At the r²SCAN+rVV10 level, MoW3Te8 (space group Imm2) (-1% biaxial strain in the (010) plane) (remark: doubtful) shows an average electron effective mass of 0.44 m_0.
According to TASK, Li3ClI2 (space group Imm2, No. 44) has an average electron effective mass of 0.50 m_0.
At the OFR2 level, MgCd3Zn6S10 (space group Pm) shows an average electron effective mass of 0.17 m_0.
According to BEEF-vdW, Ba3SrGe2O8 (space group Amm2, No. 38) (+1.5% shear strain between [100] and [010]) has an average electron effective mass of 0.43 m_0.
At the DFT-HSE06 level, PbSiO3 (space group Pmmn, No. 59) shows an average electron effective mass of 0.45 m_0.
At the DFT-PBEsol level, Ti2SiGeO8 (space group I-4m2, No. 119) shows an average electron effective mass of 3.83 m_0.
At the HISS level, C6H4N2O4 (space group P21/c, No. 14) (at 1.5 GPa) shows an average electron effective mass of 2.03 m_0.
At the DFT-HSE06 level, hexagonal La2O3 (space group P-3m1) shows an average electron effective mass of 1.02 m_0.
According to GLLB-SC, GeSi13 (space group Cm, No. 8) (at 1.5 GPa) (remark: doubtful) has an average electron effective mass of 0.27 m_0.
According to r²SCAN+D3(BJ), AgC6F5 (space group Cmcm) has an average electron effective mass of 1.41 m_0.
At the AK13 level, C5H3I2N (space group Fmm2, No. 42) (at 2 GPa) (remark: doubtful) shows an average electron effective mass of 1.13 m_0.
At the DFT-r2SCAN level, cubic perovskite KNbO3 (at 8 GPa) shows an average electron effective mass of 0.41 m_0.
According to rVV10, C6H2B2Cl2Se4 (space group P-1, No. 2) (-1% biaxial strain in the (001) plane) has an average electron effective mass of 1.09 m_0.
According to vdW-DF, KYHfTiO6 (space group F-43m, No. 216) (at 2 GPa) has an average electron effective mass of 0.52 m_0.
At the DFT-PBEsol level, CaHfN2O8 (space group P-3, No. 147) (on the lattice of SrHfN2O8) (remark: doubtful) shows an average electron effective mass of 3.54 m_0.
At the DFT-PBEsol level, GeSe2 (space group I-42d, No. 122) (+2.4% biaxial strain in the (001) plane) shows an average electron effective mass of 0.60 m_0.